- substrate-free ZrO2 film with a thickness of 4 cation layers, cut parallel to the (001) plane of the polar Pca21 crystal, c-axis polarization, per 27 Å² cell: 1 extra OH⁻ on the positive side, 1 extra H⁺ on the negative side: LDA on r²SCAN+rVV10 geometries (remark: not checked against measurements; sensitive to the arrangement of H) E_vac at the face with positive polarisation charge referenced to E_vac at the face with negative polarisation charge -0.02 eV
- substrate-free HfO2 film with a thickness of 6 cation layers, cut parallel to the (001) plane of the polar Pca21 crystal, polar axis along c, 2 H2O adsorbed on each surface and 1 H⁺ transferred from the positive to the negative surface per 26 Å² cell: PBEsol on r²SCAN+rVV10 geometries (remark: not checked against measurements; sensitive to the arrangement of H) E_vac at the face with positive polarisation charge referenced to E_vac at the face with negative polarisation charge 0.69 eV
- substrate-free Hf0.5Zr0.5O2 film with a thickness of 5 cation layers, cut parallel to the (111) plane of the polar Pca21 crystal, polar axis c, Hf and Zr in alternate planes, in-plane lattice relaxed, with areas as cut, with 1 × (OH⁻ added on the positive face and H⁺ added on the negative face) per 45 Å² cell: PBEsol on r²SCAN+rVV10 geometries (remark: not checked against measurements; sensitive to the arrangement of H) E_vac at the face with positive polarisation charge referenced to E_vac at the face with negative polarisation charge 0.11 eV